DFT results

cubic yttrium sesquioxide [Ia-3, no. 206], (F_O + Zr_Y) complex, charge -1, spin 1/2, on the Y site with 6 O at a mean 2.28 Å, about C1 symmetry, nucleus: Y with 6 O at 2.23 to 2.36 Å, 3.76 Å from the atom with the most spin
functional: DD-PBE0 on HSE06 geometries
remark: hardly checked against measurements for such a metal; the orbital term is left out, and may be large; the isotropic part lacks core polarization
isotropic HFCC of ⁸⁹Y: -18.0 MHz
⁸⁹Y uniaxial hyperfine constant (A∥ − a_iso)/2: -2.52 MHz